DFT results

PBEsol predicts that Al₅Ag (No. 10) has a bulk modulus B0 of 90 GPa.
PET-OMat-S (machine-learned potential) gives Cd₂GeSiN₄ (No. 82) a bulk modulus B0 of 154 GPa.
r2SCAN predicts that AlGaP₂ (No. 25) has a bulk modulus B0 of 89 GPa.
MACE-MPA-0 (machine-learned potential) predicts that SnZnPAs (No. 160) has a bulk modulus B0 of 50 GPa.
PBEsol gives CuAg₂SbSe₄ (No. 82) a bulk modulus B0 of 59 GPa.
PBEsol gives Cs₂SbOF₅ (No. 107) a bulk modulus B0 of 14 GPa.
SevenNet-0 (machine-learned potential) predicts that MnCrTa₂ (No. 123) has a bulk modulus B0 of 241 GPa.
PET-MAD-S 1.6+D3(BJ) (machine-learned potential) gives SiGe₃Te₄I₄ (No. 1) a bulk modulus B0 of 16 GPa.